Calculated properties

When dissolved Ru in iridium(IV) oxide (IrO2) (space group P42/mnm) (element-rich limits at μ_i = μ_i(pure element) or where a vacancy formation energy reaches zero, other compounds neglected) is calculated with r2SCAN meta-GGA (remark: this method missed its lab check; this route is in doubt), the Ir-rich equilibrium activation enthalpy of diffusion via V_Ir, with its most stable site as the zero of energy is 8.60 eV and the O-rich equilibrium activation enthalpy of diffusion via V_Ir, with its most stable site as the zero of energy is 5.74 eV.